1. TlInTeS4 (space group I-4): GGA-PBEsol effective mass of electrons 0.35 m₀
2. Hg3CdSe2Te2 (space group Pmm2): SOGGA atomic volume 31 Å^3/atom
3. CsNbCl6 (space group R-3m): r²SCAN calculated direct band gap 2.468 eV
4. GaAlO2 (space group R-3m): r²SCAN atomic volume 10 Å^3/atom
5. LiSr2BiO (space group P4/mmm): GGA-PBEsol stiffness matrix element C44 45.70 GPa, Poisson's ratio ν_H in the Hill approximation 0.195, polycrystalline longitudinal elastic wave velocity v_l 4.131 km s⁻¹, aggregate shear-wave velocity V_S 2.542 km s⁻¹, θ_D from the mean sound velocity 292.1 K
6. Sn2AsTe (space group R-3m): r²SCAN atomic volume 28 Å^3/atom
7. SrCaC2O6 (space group R-3): HSE calculated band gap E_g 6.9 eV
8. Ca2TiO4 (space group Pbam): vdW-DF3-opt1 effective mass of electrons 1.87 m₀
9. BeMgCd2Te4 (space group P-42m): r²SCAN atomic volume 31 Å^3/atom
10. PtTe5 (space group P2/m), +3.38% shear strain between [010] and [100]: HSE calculated band gap E_g 0.0 eV
11. BiSb3S4Te2 (space group Cm), -1% uniaxial strain along [010]: rVV10 lowest Γ-point phonon frequency excluding acoustic modes (imaginary reported as negative) 34.14 cm^-1
12. Mg3BN3 (space group P4/mmm), at 16 GPa: MS-PBEl calculated direct band gap 0.584 eV
13. Mg2Cd3S3Se2 (space group R3m), +3% biaxial strain in the (0001) plane: PET-MAD-S 1.6+D3(BJ) (machine-learned potential) atomic volume 26 Å^3/atom
14. LaY2Sn (space group P4mm): HSE calculated band gap E_g 0.0 eV
15. K2Li2TiSe4 (space group C222): GGA-PBEsol calculated direct band gap 1.660 eV
16. ordered Hf1.75Ti0.25N (space group Imm2): GGA-PBEsol electronic density of states near the Fermi level (within about 0.4 eV) 0.433 states/eV per atom, frequency of the highest optical mode at Γ in the computed cell 583.5 cm^-1